DFT results

- GeS2, sheet, +1.6% biaxial strain in its plane: PBEsol strain energy 4.550 meV/atom, mean in-plane 2D stress (positive = tensile) 1.131 N/m
- AlScY6N8 (space group No. 12), -3% axial strain in the [001] direction: SevenNet-0 (machine-learned potential) strain energy 7.895 meV/atom, uniaxial stress (+ tensile, − compressive) -6.253 GPa
- GaInN2 (space group No. 156), +2% biaxial strain parallel to (0001): GFN1-xTB (tight binding) strain energy 5.757 meV/atom, mean biaxial stress (tension positive) 3.022 GPa
- HfSn3Se8 (space group P-3m1), -3.6% biaxial strain in the (0001) plane, other dimensions held: PBE+D3(BJ) strain energy 28.81 meV/atom, mean biaxial stress (tension positive) -5.429 GPa
- ZnSiO3 (space group Cm), -2% biaxial strain in the (001) plane: rigid-ion Morse (force field) strain energy 9.167 meV/atom, mean biaxial stress (tension positive) -7.490 GPa
- Ba4InNbO8 (space group C2/m), +3% biaxial strain in the (100) plane, other dimensions held: MACE-MPA-0 (machine-learned potential) strain energy 18.62 meV/atom, mean biaxial stress (tension positive) 5.301 GPa
- ScYLa2Be4O10 (space group No. 1), -3% axial strain in the [001] direction: PET-OMat-S (machine-learned potential) strain energy 3.655 meV/atom, uniaxial stress (+ tensile, − compressive) -3.281 GPa
- AlGa2N3 (space group No. 8), -0.75% biaxial strain parallel to (001): MACE-MPA-0 (machine-learned potential) strain energy 1.276 meV/atom, mean biaxial stress (tension positive) -2.423 GPa
- BSb, atomically thin sheet, +2% in-plane biaxial strain: LDA strain energy 18.69 meV/atom, mean in-plane 2D stress (positive = tensile) 2.486 N/m
- Al2GaInSe6 (space group No. 8), -1.2% biaxial strain parallel to (001): LDA strain energy 2.055 meV/atom, mean biaxial stress (tension positive) -0.962 GPa
- o-HfO2 (space group No. 29), +1% axial strain in the [100] direction: PET-OMAD-S (machine-learned potential) strain energy 1.065 meV/atom, uniaxial stress (+ tensile, − compressive) 3.119 GPa
- CoFe7 (space group No. 229), -2.4% biaxial strain parallel to (001): PBEsol (remark: doubtful) strain energy 12.97 meV/atom
- δ-MoN (space group No. 186), +2% equibiaxial strain in (0001), other strain components zero: PET-OMat-S (machine-learned potential) strain energy 15.73 meV/atom, mean biaxial stress (tension positive) 11.90 GPa
- CsSnIBr2 (space group P4/mmm), +2% uniaxial strain along [110], other dimensions held: PBE strain energy 1.581 meV/atom, uniaxial stress (+ tensile, − compressive) 0.588 GPa
- stannite Cu2HgGeS4 (space group I-42m), +1% biaxial strain in the (001) plane: r²SCAN strain energy 0.922 meV/atom, mean biaxial stress (tension positive) 0.814 GPa
- Nb6W (space group No. 69), +1.2% axial strain in the [100] direction: MACE-MPA-0 (machine-learned potential) strain energy 1.701 meV/atom, uniaxial stress (+ tensile, − compressive) 2.534 GPa
- ScAlO3 (space group R3c), -1.2% uniaxial strain along [0001]: rigid-ion Morse (force field) strain energy 1.153 meV/atom, uniaxial stress (+ tensile, − compressive) -3.067 GPa
- orthorhombic TaNaO3 (space group No. 62), +1% axial strain in the [001] direction: PET-OMat-S (machine-learned potential) strain energy 0.777 meV/atom, uniaxial stress (+ tensile, − compressive) 2.015 GPa
- MnP-type NiGe, under +2.25% shear between [001] and [010]: SevenNet-l3i5 (machine-learned potential) strain energy 0.968 meV/atom, τ_shear 1.011 GPa
- Hf2SrBaO6 (space group No. 225), -0.5% biaxial strain parallel to (111): PBE strain energy 0.755 meV/atom, mean biaxial stress (tension positive) -1.513 GPa
- WTeMo2O12 (space group No. 8), -0.5% biaxial strain parallel to (001): optB88-vdW strain energy 0.726 meV/atom, mean biaxial stress (tension positive) -1.649 GPa
- Zn2Cd3MgS6 (space group No. 156), -0.75% axial strain in the [1-100] direction: PET-OMat-S (machine-learned potential) strain energy 0.226 meV/atom, uniaxial stress (+ tensile, − compressive) -0.419 GPa
- SnZrS4 (space group No. 10), -2% axial strain in the [001] direction: PET-OMAD-S+D3(BJ) (machine-learned potential) strain energy 2.488 meV/atom, uniaxial stress (+ tensile, − compressive) -1.969 GPa
- Ni9Fe2Mn (space group No. 65), +0.8% biaxial strain parallel to (001): MACE-MPA-0 (machine-learned potential) strain energy 1.235 meV/atom, mean biaxial stress (tension positive) 2.152 GPa
- InAlPAs (space group P3m1), +1% biaxial strain in the (0001) plane, other dimensions held: SevenNet-0+D3(BJ) (machine-learned potential) strain energy 2.264 meV/atom, mean biaxial stress (tension positive) 1.472 GPa
- Mo3WS7Se (space group No. 156), +2% equibiaxial strain in (0001), other strain components zero: PBE+D3(BJ) strain energy 11.95 meV/atom, mean biaxial stress (tension positive) 5.218 GPa
- SnSi3O8 (space group P2/m), +1.5% uniaxial strain along [001], other dimensions held: rigid-ion Morse (force field) strain energy 2.927 meV/atom, uniaxial stress (+ tensile, − compressive) 6.699 GPa
- CsCl-type CsAu (space group Pm-3m), +2% uniaxial strain along [110], other dimensions held: PET-OMAD-S (machine-learned potential) strain energy 1.144 meV/atom, uniaxial stress (+ tensile, − compressive) 0.503 GPa
- Ni3PtSiGe3 (space group No. 6), -2% biaxial strain parallel to (001): MACE-MPA-0 (machine-learned potential) strain energy 7.251 meV/atom, mean biaxial stress (tension positive) -4.180 GPa
- HfS2, atomically thin sheet, uniaxial strain of +3% in the sheet plane, transverse to the shortest primitive vector: r2SCAN+rVV10 strain energy 8.769 meV/atom, uniaxial stress (tension positive) 2.497 N/m
- Ru3NbO8 (space group No. 65), +1% biaxial strain parallel to (100): GFN1-xTB (tight binding) strain energy 1.923 meV/atom, mean biaxial stress (tension positive) 3.045 GPa
- BiSbS2I2 (space group No. 31), +1.5% [100] uniaxial strain, lateral dimensions fixed: PBE+D3(BJ) strain energy 1.228 meV/atom, uniaxial stress (+ tensile, − compressive) 0.882 GPa